At the r²SCAN+rVV10 level, wz-Al0.75Sc0.25N with a cation-site Ga concentration of 8.33% (uniform switching path through layered-hexagonal, (0001) film, ε_biax = +3%, one quasirandom Al32Sc12Ga4N48 cell) (remark: this method missed its lab check; real films switch at far lower fields) shows an intrinsic E_c from the steepest slope of the path (forward) of 15.3 MV/cm and an intrinsic coercive field from the maximum slope of the switching path, backward of 14.8 MV/cm.